{"formula": "wurtzite aluminum nitride", "sg": "P63mc, hexagonal", "case": "neutral N vacancy defect (Vac_N), in the aluminum-rich limit, using a cell of 36 atoms", "xc": "DFT (r2SCAN)", "formation energy [eV]": 3.50}
{"formula": "AlTaO4", "sg": "P2/c", "case": "neutral Ta vacancy, 24-atom cell, from the pure elements", "xc": "DFT (PBEsol)", "formation energy [eV]": 17.37}
{"formula": "Hf4CN3", "sg": "Cmmm, orthorhombic", "case": "neutral N vacancy defect (Vac_N) (site 2 of 2), 32-atom supercell, referenced to the pure elements", "xc": "PET-MAD-S 1.6 (machine-learned potential)", "formation energy [eV]": 3.54}
{"formula": "CaMgHf2P4", "sg": "P4/mmm", "case": "neutral Ca interstitial, 32-atom cell, from the pure elements", "xc": "SevenNet-0 (machine-learned potential)", "formation energy [eV]": 1.27}
{"formula": "potassium sodium chloride K4NaCl5", "sg": "I4/m, tetragonal", "case": "neutral H interstitial (H_i), 30-atom supercell, referenced to the pure elements", "xc": "RPBE", "remark": "doubtful: it includes the strain energy of another functional's geometry", "formation energy [eV]": 2.61}
{"formula": "MgGeO3 (magnesium metagermanate)", "sg": "C2/m, monoclinic", "case": "neutral Mg vacancy defect (Vac_Mg), 30-atom supercell, referenced to the pure elements", "xc": "DFT (PBE)", "formation energy [eV]": 9.53}
{"formula": "scheelite hafnium germanate", "case": "neutral antisite Ge on the Hf sublattice (Ge_Hf), 24-atom supercell, referenced to the pure elements", "xc": "DFT (PBE)", "remark": "doubtful: it includes the strain energy of another functional's geometry", "formation energy [eV]": 8.41}
{"formula": "WSe2 (tungsten diselenide)", "case": "neutral Se vacancy defect (Vac_Se) in a sheet, in the tungsten-rich limit, using a cell of 36 atoms", "xc": "PW91", "remark": "doubtful: it includes the strain energy of another functional's geometry", "formation energy [eV]": 1.53}
{"formula": "covellite copper(II) sulfide", "sg": "P63/mmc, hexagonal", "case": "neutral S vacancy defect (Vac_S) (4-fold site), in the sulfur-rich limit, using a cell of 36 atoms", "xc": "SevenNet-0 (machine-learned potential)", "formation energy [eV]": 1.07}
{"formula": "barium beryllium oxide BaBe3O4", "sg": "P-62c, hexagonal", "case": "neutral Be vacancy defect (Vac_Be) (4-fold site), 64-atom supercell, referenced to the pure elements", "xc": "DFT (r2SCAN)", "remark": "doubtful: it includes the strain energy of another functional's geometry", "formation energy [eV]": 8.66}
{"formula": "intermetallic TiMo", "sg": "Cmmm, orthorhombic", "case": "neutral Mo vacancy defect (Vac_Mo), in the titanium-rich limit, using a cell of 32 atoms", "xc": "PET-OMat-S (machine-learned potential)", "formation energy [eV]": 2.52}
{"formula": "rubidium tungsten chloride Rb2WCl6", "sg": "Fm-3m, cubic", "case": "neutral W vacancy defect (Vac_W), 36-atom supercell, referenced to the pure elements", "xc": "LAK", "remark": "doubtful: it includes the strain energy of another functional's geometry", "formation energy [eV]": 2.40}
{"formula": "barium zirconium tin oxide Ba3ZrSn2O9", "sg": "P4/mmm, tetragonal", "case": "neutral antisite Zr on the Ba sublattice (Zr_Ba) (site 1 of 2), 30-atom supercell, referenced to the pure elements", "xc": "DFT (PBE)", "remark": "doubtful: it includes the strain energy of another functional's geometry", "formation energy [eV]": 1.47}
{"formula": "ZrHfS2Se2", "sg": "P-3m1, trigonal", "case": "neutral H interstitial (H_i), 24-atom supercell, referenced to the pure elements", "xc": "DFT (PBEsol)", "remark": "doubtful: it includes the strain energy of another functional's geometry", "formation energy [eV]": 0.53}
{"formula": "zirconium titanium nitride ZrTi5N6", "sg": "C2/m, monoclinic", "case": "neutral Ti vacancy defect (Vac_Ti) (site 2 of 3), 36-atom supercell, referenced to the pure elements", "xc": "DFT (PBEsol)", "formation energy [eV]": 4.00}
{"formula": "Hf2CS", "sg": "R-3m, rhombohedral", "case": "neutral S vacancy defect (Vac_S), 28-atom supercell, referenced to the pure elements", "xc": "DFT (PBE)", "formation energy [eV]": 3.25}
{"formula": "titanium phosphide Ti2P", "sg": "P-62m, hexagonal", "case": "neutral antisite Ti on the P sublattice (Ti_P) (site 1 of 2), in the phosphorus-rich limit, using a cell of 27 atoms", "xc": "PET-MAD-S 1.6 (machine-learned potential)", "formation energy [eV]": 6.36}
{"formula": "Tl3SbS3", "sg": "R3m, rhombohedral", "case": "neutral interstitial S (S_i), 28-atom supercell, referenced to the pure elements", "xc": "AM05", "remark": "doubtful: it includes the strain energy of another functional's geometry", "formation energy [eV]": 0.49}
{"formula": "Al2AsSb", "sg": "R3m, rhombohedral", "case": "neutral O interstitial (O_i), 28-atom supercell, referenced to the pure elements", "xc": "SevenNet-l3i5+D3(BJ) (machine-learned potential)", "formation energy [eV]": -2.41}
{"formula": "rhombohedral graphite (carbon)", "case": "neutral interstitial C (C_i), 32-atom supercell, referenced to the pure elements", "xc": "MACE-MPA-0 (machine-learned potential)", "remark": "doubtful: it includes the strain energy of another functional's geometry", "formation energy [eV]": 5.61}
{"formula": "InGaPAs", "sg": "R3m, rhombohedral", "case": "neutral As vacancy defect (Vac_As), +1.5% biaxial strain in the (0001) plane of the ordered structure, 28-atom supercell, referenced to the pure elements", "xc": "MACE-MPA-0 (machine-learned potential)", "formation energy [eV]": 0.96}
{"formula": "indium aluminum phosphide In2AlP3", "sg": "P-3m1, trigonal", "case": "neutral In vacancy defect (Vac_In), 24-atom supercell, referenced to the pure elements", "xc": "RPBE", "remark": "doubtful: it includes the strain energy of another functional's geometry", "formation energy [eV]": 1.71}
{"formula": "sodium lithium tantalum oxide NaLiTa2O6", "sg": "R3, rhombohedral", "case": "neutral antisite Li on the Na sublattice (Li_Na), 40-atom supercell, referenced to the pure elements", "xc": "PET-OMat-S (machine-learned potential)", "formation energy [eV]": -0.23}
{"formula": "TaNbAl6", "sg": "P4/mmm", "case": "neutral Nb-on-Ta antisite, 32-atom cell, from the pure elements", "xc": "SevenNet-l3i5 (machine-learned potential)", "formation energy [eV]": -0.32}